compound  symmetry  method  result
W2ScAuN4  P63/mmc, #194  r2SCAN  density 12.26 g/cm³; cohesive energy 6.12 eV/atom; states at Fermi level 0.211 per eV per atom
La23GdCu7AuO48  Cm  r2SCAN+U  density 6.64 g/cm³; energy above competing phases 13 meV/atom